First-principles data

Within r2SCAN on HSE06 geometries, Be on Al's site next to Hf on Al's site in wurtzite AlN (P63mc) (charge -1, spin 1/2, about C1 symmetry, nucleus: Al with 4 N at 1.88 to 1.92 Å, 3.0 Å from the atom with the most spin) is found to have a ²⁷Al nuclear quadrupole coupling constant (NQCC) of -1.87 MHz and a site spin magnetisation (Voronoi-cell integration) of 0.102 electrons.

The Mg_Al-N_O associate in theta-Al2O3 (C2/m, monoclinic) (charge +1, spin 1/2, on the O site with 3 Al at a mean 1.83 Å and the Al site with 6 O at a mean 1.93 Å, about C1 symmetry, nucleus: Al with 5 O at 1.87 to 1.93 Å and 1 N at 2.10 Å, 2.1 Å from the atom with the most spin) was studied in DD-PBE0 on HSE06 geometries, where its ²⁷Al nuclear quadrupole coupling constant (NQCC) equals 3.63 MHz and its site spin magnetisation (Voronoi-cell integration) equals -0.001 electrons.